## hydroxylated monoclinic HfO2(-111), with 2.3 terminal OH and 2.3 bridging OH per nm², O atom (in C3H9HfO3; bonded to C and Hf, and to Hf of the surface; one of 2 alike) of the adsorbed product of the step O-H* + Hf(OMe)4 → O-Hf(OMe)3* + MeOH, coverage 0.76 per nm²
r2SCAN on r2SCAN+rVV10 geometries results
remark: the product may have lower forms
Bader charge on O in the ground state: -1.25 e
Bader charge on O in the core-hole state, including the charge of the hole: -0.73 e
Bader electrons gained by the adsorbate upon core-hole creation (overestimates the charge transfer): 0.22
peak-to-peak variation of the initial-state oxygen 1s shift among like atoms: 0.21 eV

## monoclinic hafnium zirconate (space group Pc), oxygen–hafnium divacancy (V_O–V_Hf), polar orthorhombic phase, Hf and Zr in alternate (001) planes, charge -2, on the O site with 2 Hf at 2.04 to 2.13 Å and 1 Zr at 2.17 Å, atom: O with 2 Zr at 2.04 to 2.15 Å and 1 Hf at 2.06 Å, 2.4 Å from the defect
r²SCAN results
ground-state Bader charge of O: -1.29 e
O Bader charge variation ΔQ with respect to the perfect lattice: 0.05 e